First-principles data

Q: What does HSE06 give for Al on Ga's site next to Be on Ga's site in beta-Ga2O3 (space group C2/m) (charge +1, spin 1, on the Ga site with 4 O at a mean 1.84 Å and the Ga site with 6 O at a mean 2.00 Å, about C1 symmetry, nucleus: Be with 4 O at 1.59 to 1.80 Å, part of the defect, 1.8 Å from the atom with the most spin)?
A: The isotropic hyperfine coupling constant for ⁹Be is 3.06 MHz, the ⁹Be anisotropic hyperfine parameter b (A∥ = a + 2b) is 0.62 MHz, the beryllium-9 nuclear quadrupole coupling constant (NQCC) is -0.97 MHz, the electric field gradient asymmetry parameter is 0.84, the Voronoi spin population of the atom is -0.014 electrons and the s-projected spin magnetization within the atom's PAW sphere is -0.005 electrons.

Q: What does r2SCAN on HSE06 geometries give for Be on Si's site next to Mg on Si's site in 4H-SiC (space group P63mc) (4H polytype, charge 0, spin 1, on the hexagonal site of Si and the hexagonal site of Si, about C1 symmetry, nucleus: Be with 3 C at 1.79 to 1.82 Å, part of the defect, 3.6 Å from the atom with the most spin) (remark: may be spin-contaminated)?
A: The isotropic hyperfine coupling constant for ⁹Be is -0.10 MHz, the ⁹Be anisotropic hyperfine parameter b (A∥ = a + 2b) is 0.42 MHz, the beryllium-9 nuclear quadrupole coupling constant (NQCC) is 1.39 MHz and the Voronoi spin population of the atom is -0.021 electrons.